DFT results

When substitutional Sc_Hf in a Mo(110)/m-HfO2(010)/Mo(110) stack with 5.6 excess O atoms per nm² (within the monoclinic HfO2 layer, d = 3.2 Å from the electrode's outermost plane, interface 1, 7 O neighbours, 9.4×10¹³ cm^-2) is calculated with HSE06 (remark: one site in one model), the change in the electrode's Bader electron count caused by the defect is -0.38 and the Bader charge of the Sc atom is 2.17 e.